Calculated properties

CuPS4 (C2/c) / r²SCAN+rVV10 / energy offset between the first and second valence bands 0.00 eV
InAl2N3 (Cc) / r²SCAN / energy offset between the first and second valence bands 0.04 eV
NaRaPO4 (P3m1) / r²SCAN / energy offset between the first and second valence bands 0.17 eV
C3H5N5 (#14) / r²SCAN+rVV10 / energy offset between the first and second valence bands 0.00 eV
fluorosulfuric acid (HSO3F) (#19) / r²SCAN+rVV10 / energy offset between the first and second valence bands 0.00 eV
C11H9N5S (#2) / r²SCAN+rVV10 / energy offset between the first and second valence bands 0.18 eV
Rb2CaH2Cl2 (#139) / r²SCAN+rVV10 / energy offset between the first and second valence bands 0.00 eV
C6H18Cl3InO3S3 (P-1) / r²SCAN+rVV10 / energy offset between the first and second valence bands 0.00 eV
scandium hydroxide (Sc(OH)3) (#148) / r²SCAN / energy offset between the first and second valence bands 0.00 eV
Mg2B24C (#118) / r²SCAN / energy offset between the first and second valence bands 0.00 eV
Hg2SIBr (C2/m) / r²SCAN+rVV10 / energy offset between the first and second valence bands 0.12 eV
K2PbBeBr6 (#146) / r²SCAN+rVV10 / energy offset between the first and second valence bands 0.37 eV
LaTm3S6 (P21/m) / r²SCAN / energy offset between the first and second valence bands 0.35 eV
Sr3(SeO3)2Cl2 (#5) / r²SCAN / energy offset between the first and second valence bands 0.63 eV
La3BiO3 (C2/m) / r²SCAN / energy offset between the first and second valence bands 0.00 eV
Sr2WN3 (#2) / r²SCAN / energy offset between the first and second valence bands 1.58 eV